Simulation summary

- Cu at the Σ17 (530)[001] symmetric tilt grain boundary in bcc Mo, substituting for Mo, 3.46 solute atoms per nm²: r2SCAN + Landauer transport (remark: this method missed its lab check on pure metals' clean boundaries; may not be converged) specific resistance added to the clean boundary's -0.059 fΩ m², specific resistance 0.802 fΩ m², mean electron reflection probability 49.0 %, Landauer conductance per area 0.6111 ×10¹⁵ S/m²
- Co solute at the Σ13(320)[001] symmetric tilt grain boundary of fcc Cu, sitting substitutionally on Cu positions, solute excess counted as 4.34 solute atoms per nm²: r2SCAN + Landauer transport (remark: this method missed its lab check on pure metals' clean boundaries; the solute hardly binds there; the solute's site lies off the boundary plane; the functionals differ widely on the added resistance; what a magnetic solute adds depends strongly on the functional; may not be converged) specific resistance added to the clean boundary's 0.040 fΩ m², specific resistance 0.157 fΩ m², mean electron reflection probability 15.5 %, Landauer conductance per area 0.9845 ×10¹⁵ S/m²
- N at the symmetric (112̄3)[11̄00] tilt GB in Ru (hcp), at interstitial sites, 1.21 atoms nm⁻² of solute: LAK + Landauer transport (remark: the same calculation in r2SCAN missed its lab check on pure metals' clean boundaries; may not be converged) specific resistance added to the clean boundary's -0.048 fΩ m², specific resistance 0.609 fΩ m², mean electron reflection probability 51.6 %, Landauer conductance per area 0.8473 ×10¹⁵ S/m²